Computed values

Q: What does HSE06 give for Cu_{Zn}-F_{O} in ZnO (charge +1, spin 1/2, about Cs symmetry, nucleus: Zn with 4 O at 1.96 to 2.01 Å, 3.15 Å from the atom with the most spin, mean of 2 alike)?
A: The ⁶⁷Zn electric quadrupole coupling e²qQ/h is 7.60 MHz, the nuclear quadrupole coupling asymmetry η is 0.55, the integrated spin magnetization in the atom's Voronoi volume is 0.004 electrons, the l = 1 component of the spin population in the atom's PAW sphere is 0.001 electrons and the d-orbital spin population in the atom's PAW sphere is 0.003 electrons.